We ran PET-OMat-S (machine-learned potential) on a two-dimensional crystal of Mo2NbS5Se and found that its ΔHf is -0.91 eV/atom.

We ran PBE+U on PbCr3O4F6 [Fm-3m] and found that its a-axis length is 10.51 Å.